First-principles data

- orthorhombic Rb2PdP2 (100) [Cmcm], slab thickness = 6.5 Å: PBEsol ionization potential 1.3 eV
- trigonal Nb3V2CN4 [P3m1]: HSE06 average DOS within approximately ±0.4 eV of the Fermi level 0.280 states/eV per atom
- monoclinic BaCaCuO3 (100) [C2/m], slab thickness = 18.6 Å: r2SCAN+D3(BJ)-ATM (remark: doubtful) work function 1.9 eV
- CaGa2AsPO7 [R3]: PBEsol average volume per atom 15 A^3/atom
- monoclinic Sr3Cd2P4 [C2/m]: HSEsol theoretical largest eigenvalue gap in the neighborhood of the Fermi level 0.222 eV, theoretical highest occupied to lowest unoccupied eigenvalue gap 0.222 eV
- Ir3CuAl4 [P4/mmm], (110) surface, 10.5 Å film: PBEsol (remark: doubtful) average DOS within approximately ±0.2 eV of the Fermi level 0.372 states/eV per atom
- tetragonal WPd3Cu2 (110) [P4/mmm], slab thickness = 5.9 Å: r2SCAN+SOC work function 4.8 eV
- trigonal MgYCuP2 (11-20) [P3m1], slab thickness = 4.0 Å: r2SCAN E_surf 1.0 J/m2
- Ga5AlP3Sb3 [Pmm2], neutral P vacancy (site 3 of 3), 24-atom cell: r2SCAN+D4 (remark: doubtful) total spin magnetic moment of the cell 0.500 Bohr magnetons, max. atomic spin moment ms 0.051 Bohr magnetons
- In2GaPSb2 [P3m1], neutral Ga-on-P antisite, 24-atom cell: MN15 (remark: doubtful: the moment doesn't fit the electron count, so bands are partly filled on this k-mesh) theoretical highest occupied to lowest unoccupied eigenvalue gap 0.000 eV, total spin magnetic moment of the cell 1 Bohr magnetons, max. atomic spin moment ms 0.137 Bohr magnetons
- MnIr5, (010) film, about 11 Å thick: PBEsol average DOS within approximately ±0.2 eV of the Fermi level 1.017 states/eV per atom, near-EF spin polarization 14.54 %, max. atomic spin moment ms 2.140 Bohr magnetons
- Sr2ZrMnO6 [Fm-3m]: r2SCAN (remark: not the ground state) average volume per atom 12 A^3/atom
- hexagonal ScAuIn [P63/mmc]: r2SCAN ΔEf -0.7 eV atom⁻¹
- Co3Pd5Ni2 [P3m1]: HSE06 (remark: doubtful: the cells may be in different spin or electronic states, so their differences needn't come from the stated change) average DOS within approximately ±0.4 eV of the Fermi level 0.457 states/eV per atom, near-EF spin polarization -45.81 %
- Li2ZnSi [F-43m]: GW (G₀W₀@r2SCAN) theoretical largest eigenvalue gap in the neighborhood of the Fermi level 0.512 eV, theoretical highest occupied to lowest unoccupied eigenvalue gap 0.512 eV
- Li4UO5 [I4/m], (110) surface, 4.7 Å film: PBEsol+SOC E_surf 0.6 J/m2
- orthorhombic MnIrCoSi [Imm2]: r2SCAN polycrystalline longitudinal sound velocity 5.717 km s⁻¹, polycrystalline transverse sound velocity 2.908 km s⁻¹, Debye characteristic temperature from elastic data 419.6 K
- orthorhombic Zr2ZnO [Cmcm]: r2SCAN Debye characteristic temperature from elastic data 429.3 K
- monoclinic KTlO (010) [C2/m], slab thickness = 7.2 Å: LDA theoretical minimum direct energy gap 1.376 eV
- rhombohedral Sr2MgZn [R3m], copper substitutional on magnesium (Cu_Mg), 1-in-7 replacement: PET-OMAD-S (machine-learned potential) energy of substitution -0.2 eV
- Sc3GaAl2P6 [C222]: PBEsol theoretical band gap Eg 0.0 eV
- tetragonal NpOSe [P4/nmm], neutral missing oxygen atom (V_O), 24-atom host supercell: PBEsol mean outward NN displacement Δr around the defect 0.099 Å, largest host-atom relaxation distance 0.111 Å
- trigonal CoAs2O6 (11-20) [P-31m], slab thickness = 7.2 Å: HISS (remark: not the ground state) net magnetic moment μ 0.3 μB/atom
- Zr5N5O2 [C2/m], neutral O vacancy, 36-atom cell: r2SCAN+SOC average DOS within approximately ±0.4 eV of the Fermi level 0.154 states/eV per atom